Q: What does PBEsol on HSE06 geometries give for the point defect Co_Zr in monoclinic ZrO2 (charge +2, spin 5/2, about C1 symmetry, nucleus: Co with 6 O at 1.73 to 2.18 Å, part of the defect and with the most spin) (remark: transition-metal guests' couplings missed their lab check; a lower, rearranged state exists; the ground state is unsure; another electronic state than HSE06's; the orbital term is left out, and may be large)?
A: The isotropic hyperfine coupling constant of ⁵⁹Co is -56.7 MHz and the anisotropic ⁵⁹Co hyperfine parameter b (A∥ = a + 2b) is -14.1 MHz.